Computed values

## initially bare Cu2O(111), after adsorbing 9.7 HBr per nm², 1.24 nm² cell
r²SCAN+rVV10 results
remark: a rebuilt layer, which a real surface needn't reach; from a provisional projection
bond-averaged Br–Cu ICOHP for added Br with 2-fold Cu coordination and at least one bonded Cu more than 0.6 Å above it: -1.75 eV
mean ICOBI per Br–Cu bond for added Br coordinated to 2 Cu and lying more than 0.6 Å below at least one of them: 0.28